Computed values

According to HSE06, K$_{4}$Sr$_{4}$AsPBi$_{2}$ (I4mm) has a ΔE$_{f}$ of -0.78 eV per atom.
At the MN12-L level, LaPdZn$_{2}$ (R3m) shows a mean density of states in a window of roughly ±0.2 eV centred on E$_{F}$ of 0.631 states/eV per atom and a mean magnitude of the group velocity on the Fermi surface of 4.398 10⁵ m/s.
At the HSE06 level, Pt$_{2}$B (P6$_{3}$/mmc) (sheared by +1.12% between the [0001] and [11-20] axes) (remark: without LO-TO splitting) shows a highest-frequency Γ mode without LO–TO splitting of 539 cm-1.
According to SevenNet-0 (machine-learned potential), ScZrO (P4/nmm) has a lowest ω$_{opt}$(Γ) (< 0 if imaginary) of 97.05 cm-1.
At the PET-OMat-S (machine-learned potential) level, ordered Mg$_{0.5}$Hg$_{0.5}$S (P-4m2) (at a pressure of 4 GPa) shows a volume of 23.3 Å3/atom.
At the WC level, CrB-type zirconium monosilicide ((010)-plane biaxial strain: +3%) shows a calculated electronic band gap of 0.00 eV. Experimentally, unstrained ZrSi (B27, Pnma) has a band gap of 0 eV (metallic, no gap).
According to r2SCAN, Cd$_{2}$Hg$_{2}$Se$_{2}$STe (Pm) has an average distance between Se and its 4 nearest neighbours of 2.679 Å and an average distance between S and its 4 nearest neighbours of 2.591 Å.
At the SevenNet-l3i5 (machine-learned potential) level, VNi (P21/m) (+0.8% uniaxial strain along [010]) shows a volume of 11.8 Å3/atom.
According to rev-vdW-DF2, GeS2 (P42/nmc) has a relative energy vs. the I-42d polymorph of 23.38 meV per atom.
At the WC level, Ba$_{2}$AgO$_{4}$ (I4/mmm) (remark: doubtful: the average over energy may be far from the value at the Fermi level itself, and can even change the other way) shows a mean density of states in a window of roughly ±0.2 eV centred on E$_{F}$ of 0.351 states/eV per atom.
According to r2SCAN, AsTaO$_{4}$ (I4$_{1}$/a) has a ΔE$_{f}$ of -1.98 eV per atom.
At the PBEsol level, ZnVF$_{6}$ (R-3m) shows a ΔE$_{f}$ of -2.31 eV per atom.
According to HSE06, ScZrCu$_{2}$ (P4mm) has a lowest ω$_{opt}$(Γ) (< 0 if imaginary) of 132.2 cm-1.
According to r2SCAN, Sc$_{3}$Al$_{3}$PNO$_{6}$ (Cm) has a volume of 11.9 Å3/atom.
According to HSE06, HfNbRu$_{2}$N$_{4}$ (P3m1) has a calculated electronic band gap of 0.00 eV.
According to r2SCAN, fergusonite lutetium niobate (C2/c) ((001)-plane biaxial strain: +1%) (remark: without LO-TO splitting) has a highest-frequency Γ mode without LO–TO splitting of 806 cm-1.
At the r2SCAN level, FeB-type hafnium monoboride (remark: without LO-TO splitting) shows a highest-frequency Γ mode without LO–TO splitting of 651 cm-1.
At the HSE06 level, LaRu2Si2B (P4/mmm) shows a mean density of states in a window of roughly ±0.2 eV centred on E$_{F}$ of 0.298 states/eV per atom, a Voigt–Reuss–Hill shear modulus of 118.8 GPa, a VRH-averaged elastic modulus E of 292.2 GPa, a C11 of 402.0 GPa, a C12 of 129.9 GPa and a C13 of 68.52 GPa.
According to HSE12, MgV$_{2}$Te$_{4}$ (C2/m) has a largest local magnetic moment (spin contribution) of 2.278 μ_B.
At the SCAN+rVV10 level, ordered Sn$_{0.25}$Ge$_{0.75}$Te (Pm-3m) shows a volume of 27.4 Å3/atom.
According to PET-OMAD-S (machine-learned potential), Al$_{2}$CTe (I-42d) (remark: without LO-TO splitting) has a highest-frequency Γ mode without LO–TO splitting of 718 cm-1.
At the PBEsol level, CsAcSeS (P2/m) shows a static relative permittivity of 12.8.
At the SevenNet-0 (machine-learned potential) level, cubic antiperovskite Ca$_{3}$GeO (Pm-3m) (remark: without LO-TO splitting) shows a highest-frequency Γ mode without LO–TO splitting of 258 cm-1.
According to r2SCAN, Ni$_{2}$AuGa (P4/mmm) ((001)-plane biaxial strain: +1.2%) (remark: without LO-TO splitting) has a highest-frequency Γ mode without LO–TO splitting of 235 cm-1.
According to r2SCAN, YScAl$_{2}$N$_{4}$ (P4mm) has a volume of 11.1 Å3/atom.
At the PET-OMat-S (machine-learned potential) level, Ta$_{2}$RuNi (P4/mmm) shows a bulk modulus K of 223 GPa.
At the r2SCAN level, AlB$_{3}$N$_{4}$ (P-43m) (+1.5% axial strain in the [111] direction) (remark: without LO-TO splitting) shows a highest-frequency Γ mode without LO–TO splitting of 1036 cm-1.
At the rVV10 level, TiTeH$_{2}$ (R-3m) (using the HfTeH$_{2}$ cell parameters) (remark: without LO-TO splitting) shows a highest-frequency Γ mode without LO–TO splitting of 1213 cm-1.
At the r2SCAN level, Cd5S3Se2 (I-4m2) (-2% uniaxial strain along [001]) shows a volume of 26.6 Å3/atom.
According to r2SCAN+SOC, RbTaF$_{3}$ (Pm-3m) (-2.25% biaxial strain in (001), no Poisson relaxation) has a mean density of states in a window of roughly ±0.2 eV centred on E$_{F}$ of 0.940 states/eV per atom, an E$_{strain}$ of 10.09 meV per atom and a mean in-plane stress σ$_{∥}$ (positive = tensile) of -4.938 GPa.
According to LDA, Cu2SiS3 (Cmc21) (-2% uniaxial strain along [100]) has a volume of 16.5 Å3/atom.
According to r2SCAN, RhAsSe (P2$_{1}$3) ((111)-plane biaxial strain: -0.75%) has an E$_{strain}$ of 1.682 meV per atom and a mean in-plane stress σ$_{∥}$ (positive = tensile) of -2.067 GPa.